Computed values

r2SCAN on r2SCAN+rVV10 geometries run on hydroxylated hexagonal La2O3(0001), with 10.0 OH per nm², surface O atom (bonded to H and 2 La, and to Hf of the adsorbate; 0.1 Å above the adsorbate-free surface's top heavy atom) beside intact adsorbed HfCl4, coverage 0.83 per nm² (remark: one of several forms of this termination; the surface is metastable, as it has a lower form; a bond of the surface opens) finished: initial-state Bader charge of O (no core hole) = -1.36 e
r2SCAN on r2SCAN+rVV10 geometries run on amorphous Al2O3 with 7.2 OH per nm², O atom (bonded to C and Si; accepting an H bond from N, accepting an H bond from O) of intact adsorbed (3-aminopropyl)triethoxysilane, coverage 0.45 per nm² (remark: one small patch, and a learned potential made the glass; the surface is metastable, as it has a lower form) finished: initial-state Bader charge of O (no core hole) = -1.39 e, O Bader charge (core-hole state, incl. hole charge) = -0.80 e, screening electrons gained by the adsorbate with the core hole (Bader count, which overstates charge transfer) = 0.08
r2SCAN run on argutite (germanium dioxide), antimony-on-germanium substitution paired with a fluorine-on-oxygen substitution, charge 0 finished: q_Bader(O) for one atom 3.2 Å from the defect center = -1.30 e, mean Bader charge per atom for 2 O atoms lying 3.3 Å from the defect center = -1.28 e, q_Bader(O) for one atom 3.4 Å from the defect center = -1.29 e, q_Bader(O) for one atom 4.3 Å from the defect center = -1.30 e
r2SCAN on r2SCAN+rVV10 geometries run on TiO2(001) (anatase, hydroxylated, terminal OH at 4.7 nm⁻²), O atom (in C4H8O; bonded to C, and to Ti of the surface; accepting an H bond from O) of reacted butanal (turned into C4H9O2 (with OH from the slab, on Ti)), coverage 0.78 per nm² (remark: the real surface's full reconstruction is left out; other products may be lower) finished: initial-state Bader charge of O (no core hole) = -1.15 e, O Bader charge (core-hole state, incl. hole charge) = -0.71 e, screening electrons gained by the adsorbate with the core hole (Bader count, which overstates charge transfer) = 0.42
r2SCAN on r2SCAN+rVV10 geometries run on adsorbate-free Pd(111), O atom (in CO; bonded to C) of the adsorbed product of the step CoCp(CO)2 → Co(C5H5)(CO)* + CO*, coverage 0.95 per nm² (remark: may be in another magnetic state; the product may have lower forms) finished: initial-state Bader charge of O (no core hole) = -1.12 e, O Bader charge (core-hole state, incl. hole charge) = -0.73 e, screening electrons gained by the adsorbate with the core hole (Bader count, which overstates charge transfer) = 0.89
r2SCAN on r2SCAN+rVV10 geometries run on clean monoclinic ZrO2(-111) slab, surface O atom (bonded to 2 Zr, and to Ti of the adsorbate; level with the adsorbate-free surface's top heavy atom; one of 2 alike) beside the adsorbed product of the step TiCl3* → TiCl2* + Cl* (earlier: TiCl4 dissociates at its bond to Cl), coverage 0.75 per nm² (remark: the product may have lower forms) finished: initial-state Bader charge of O (no core hole) = -1.22 e, O Bader charge (core-hole state, incl. hole charge) = -0.78 e, spread of the O 1s initial-state shifts across like atoms (highest minus lowest) = 0.08 eV
r2SCAN on r2SCAN+rVV10 geometries run on (-111)-oriented monoclinic HfO2 after surface hydroxylation (2.3 × 10¹⁴ terminal and 2.3 × 10¹⁴ bridging OH groups/cm²), surface O atom (bonded to Hf, and to P of the adsorbate; 0.1 Å above the adsorbate-free surface's top heavy atom) beside reacted PCl3 (split into Cl2P (on Hf and O) and Cl (on Hf)), coverage 0.76 per nm² (remark: other products may be lower) finished: initial-state Bader charge of O (no core hole) = -1.46 e, O Bader charge (core-hole state, incl. hole charge) = -0.87 e
r2SCAN on r2SCAN+rVV10 geometries run on Ru(0001) fully covered with fcc-site H, O atom (in C8H21HfO4; bonded to C and Hf; O-C 1.41 Å, O-Hf 1.94 Å; one of 2 alike) of reacted Hf(OEt)4 (turned into C8H21HfO4 (with H from the slab, on Ru)), coverage 0.63 per nm² (remark: other products may be lower) finished: initial-state Bader charge of O (no core hole) = -1.20 e, O Bader charge (core-hole state, incl. hole charge) = -0.70 e, screening electrons gained by the adsorbate with the core hole (Bader count, which overstates charge transfer) = 0.39
r2SCAN run on cubic Y2O3 (Ia-3), Al on Y's site next to Hf on Y's site, charge +1, on the Y site with 6 O at 2.25 to 2.33 Å and the Y site with 6 O at 2.28 Å finished: q_Bader(O) for one atom 1.6 Å from the defect center = -1.40 e, q_Bader(O) for one atom 1.7 Å from the defect center = -1.39 e, mean Bader charge per atom for 2 O atoms lying 2.5 Å from the defect center = -1.56 e, q_Bader(O) for one atom 2.8 Å from the defect center = -1.44 e, q_Bader(O) for one atom 2.9 Å from the defect center = -1.57 e, mean Bader charge per atom for 2 Y atoms lying 2.9 Å from the defect center = 2.21 e
r2SCAN on r2SCAN+rVV10 geometries run on α-cristobalite SiO2(101) with 4.9 single silanols per nm², surface O atom (bonded to Si, and to W of the adsorbate; 0.1 Å above the adsorbate-free surface's top heavy atom) beside the adsorbed product of the step O-WF5* + AlMe3 → O-WMeF4* + AlMe2F (earlier: WF6 binds at O-H and loses F as HF), coverage 0.61 per nm² (remark: the product may have lower forms) finished: initial-state Bader charge of O (no core hole) = -1.27 e, O Bader charge (core-hole state, incl. hole charge) = -0.78 e
r2SCAN on r2SCAN+rVV10 geometries run on bare bixbyite In2O3(111), surface O atom (bonded to In, and to W of the adsorbate; 1.0 Å above the adsorbate-free surface's top heavy atom) beside reacted WF6 (split into F5W (on In and O) and F (on In)), coverage 0.56 per nm² (remark: other products may be lower; less sure, as electrons probably drifted into a level that the hole pulls down) finished: O Bader charge (core-hole state, incl. hole charge) = -0.61 e
r2SCAN run on rhombohedral perovskite lanthanum aluminate, interstitial hydrogen atom paired with an oxygen vacancy, charge +1, atom: O with 2 Al at 1.88 to 1.93 Å and 4 La at 2.59 to 2.81 Å, 2.6 Å from the defect (remark: the H fills the vacancy) finished: ground-state partial charge on oxygen from Bader analysis = -1.56 e, Δq_Bader(O) relative to the pristine bulk = -0.01 e
r2SCAN on r2SCAN+rVV10 geometries run on OH/H-terminated Si(100)-(2×1) (one of each per dimer, all OH on the same side of the dimer row), O atom (in a molecule with no bond to the surface; bonded to C and Si; accepting 2 H bonds from O) of intact adsorbed SiMe3(OEt), coverage 0.85 per nm² (remark: the surface is metastable, as it has a lower form) finished: initial-state Bader charge of O (no core hole) = -1.39 e, O Bader charge (core-hole state, incl. hole charge) = -0.81 e, screening electrons gained by the adsorbate with the core hole (Bader count, which overstates charge transfer) = 0.10
r2SCAN on r2SCAN+rVV10 geometries run on (010)-oriented β-Ga2O3 with a hydroxylated surface (terminal OH: 5.8 × 10¹⁴ cm⁻², bridging OH: 5.8 × 10¹⁴ cm⁻²), O atom (in C5H7O2; bonded to C, and to Ga of the surface; accepting an H bond from O) of reacted acetylacetone (enol) (split into C5H7O2 (on Ga) and H (on O)), coverage 0.73 per nm² (remark: other products may be lower) finished: initial-state Bader charge of O (no core hole) = -1.25 e, O Bader charge (core-hole state, incl. hole charge) = -0.75 e, screening electrons gained by the adsorbate with the core hole (Bader count, which overstates charge transfer) = 0.17
r2SCAN on r2SCAN+rVV10 geometries run on bare Si0.5Ge0.5(100), with buckled dimers (p(2×2)), O atom (bonded to H and O, and to Si of the surface) of intact adsorbed H2O2, coverage 0.82 per nm² (remark: one random arrangement of the alloy; at best metastable, as a reacted form is lower; less sure, as electrons probably drifted into a level that the hole pulls down) finished: O Bader charge (core-hole state, incl. hole charge) = -0.64 e, screening electrons gained by the adsorbate with the core hole (Bader count, which overstates charge transfer) = 0.64
r2SCAN on r2SCAN+rVV10 geometries run on adsorbate-free Pt(111), O atom (bonded to O, and to 2 Pt of the surface) of intact adsorbed O2, coverage 0.94 per nm² finished: initial-state Bader charge of O (no core hole) = -0.36 e, O Bader charge (core-hole state, incl. hole charge) = -0.32 e, screening electrons gained by the adsorbate with the core hole (Bader count, which overstates charge transfer) = 0.89
r2SCAN run on α-tin monoxide, oxygen vacancy paired with a potassium-on-tin substitution, charge +1, atom: O with 3 Sn at 2.13 to 2.18 Å and 1 K at 2.62 Å, 2.6 Å from the defect finished: ground-state partial charge on oxygen from Bader analysis = -1.31 e, Δq_Bader(O) relative to the pristine bulk = 0.01 e
r2SCAN on r2SCAN+rVV10 geometries run on adsorbate-free Ta(110), O atom (in C4O4W; bonded to C) of the adsorbed product of the step W(CO)5* → W(CO)4* + CO* (earlier: W(CO)6 dissociates at its bond to CO), coverage 0.81 per nm² (remark: the product may have lower forms) finished: initial-state Bader charge of O (no core hole) = -1.12 e
r2SCAN run on tetragonal strontium titanate, fluorine-on-oxygen substitution paired with an aluminum-on-titanium substitution, charge 0, on the O site with 2 Ti at 1.96 Å and 4 Sr at 2.76 Å, atom: O with 1 Al at 1.91 Å, 1 Ti at 1.92 Å and 4 Sr at 2.72 to 2.82 Å, 1.9 Å from the defect finished: ground-state partial charge on oxygen from Bader analysis = -1.42 e, Δq_Bader(O) relative to the pristine bulk = -0.11 e
r2SCAN on r2SCAN+rVV10 geometries run on clean wz-ZnO(10-10) surface, surface O atom (bonded to 3 Zn, and to Mo of the adsorbate; 0.1 Å above the adsorbate-free surface's top heavy atom) beside intact adsorbed MoO2Cl2, coverage 0.75 per nm² (remark: partly dissociated, with a bond stretched by over 18%; at best metastable, as a reacted form is lower) finished: initial-state Bader charge of O (no core hole) = -1.19 e, O Bader charge (core-hole state, incl. hole charge) = -0.78 e